rhombohedral CsGeBr₃ by r2SCAN meta-GGA -> D_calc 4.03 g/cm3, crystal binding energy relative to isolated atoms 2.95 eV atom⁻¹
Re₅VB₂ (Amm2, #38) by r2SCAN meta-GGA -> D_calc 17.17 g/cm3, energy relative to the most stable decomposition products 13 meV per atom, crystal binding energy relative to isolated atoms 7.17 eV atom⁻¹, N(E_F) 0.49 per eV per atom
ilmenite NaBiO3 (R-3) by r2SCAN meta-GGA -> D_calc 6.49 g/cm3, energy relative to the most stable decomposition products -20 meV per atom, crystal binding energy relative to isolated atoms 3.65 eV atom⁻¹ [expt.: density 6.5 g/cm³ (given as relative density)]
Mn₂NI (Pna2₁, #33) by r2SCAN+rVV10 -> D_calc 5.16 g/cm3, energy relative to the most stable decomposition products 186 meV per atom, crystal binding energy relative to isolated atoms 3.81 eV atom⁻¹
NiMnC₂N₂ (R3̄m, #166) by r2SCAN meta-GGA -> D_calc 3.84 g/cm3, energy relative to the most stable decomposition products 358 meV per atom, crystal binding energy relative to isolated atoms 5.30 eV atom⁻¹, N(E_F) 0.28 per eV per atom
PrLaN₂ (P3m1, #156) by r2SCAN meta-GGA -> D_calc 6.00 g/cm3
CrZr₄Si₃ (I4/mcm, #140) by DFT (PBE) -> D_calc 5.96 g/cm3, energy relative to the most stable decomposition products 86 meV per atom, crystal binding energy relative to isolated atoms 6.04 eV atom⁻¹, N(E_F) 0.57 per eV per atom
Mg₃AsP (P3̄m1, #164) by r2SCAN meta-GGA -> D_calc 2.93 g/cm3, energy relative to the most stable decomposition products 39 meV per atom, crystal binding energy relative to isolated atoms 3.05 eV atom⁻¹
ordered SeBr₁.₅Cl₀.₅ (R3, #146) by r2SCAN+D4 -> D_calc 3.77 g/cm3, energy relative to the most stable decomposition products 166 meV per atom
Mg₂SrGe₂ (I4/mmm, #139) by r2SCAN meta-GGA -> D_calc 4.00 g/cm3, energy relative to the most stable decomposition products -9 meV per atom, crystal binding energy relative to isolated atoms 3.12 eV atom⁻¹, N(E_F) 0.23 per eV per atom
MoCoRa₂O₆ (Fm3̄m, #225) by r2SCAN+U -> D_calc 8.39 g/cm3, energy relative to the most stable decomposition products -18 meV per atom
BiCuBa (P6₃/mmc, #194) by r2SCAN meta-GGA -> D_calc 7.34 g/cm3, energy relative to the most stable decomposition products 52 meV per atom, crystal binding energy relative to isolated atoms 3.41 eV atom⁻¹, N(E_F) 0.03 per eV per atom
KFeCl3 (Pnma) by DFT (PBE) -> D_calc 2.70 g/cm3, energy relative to the most stable decomposition products 41 meV per atom, crystal binding energy relative to isolated atoms 3.27 eV atom⁻¹
Mn₃Sr₂O₈ (R3̄m, #166) by r2SCAN meta-GGA -> D_calc 4.75 g/cm3, energy relative to the most stable decomposition products 90 meV per atom, crystal binding energy relative to isolated atoms 5.17 eV atom⁻¹
ordered Cs₀.₇₅Rb₀.₂₅Au (Pm3̄m, #221) by DFT (PBE) -> D_calc 5.30 g/cm3, energy relative to the most stable decomposition products 12 meV per atom, crystal binding energy relative to isolated atoms 2.18 eV atom⁻¹
ordered Rb₀.₅Na₀.₅GaH₂ (P2₁/m, #11) by r2SCAN meta-GGA -> D_calc 2.78 g/cm3, crystal binding energy relative to isolated atoms 2.35 eV atom⁻¹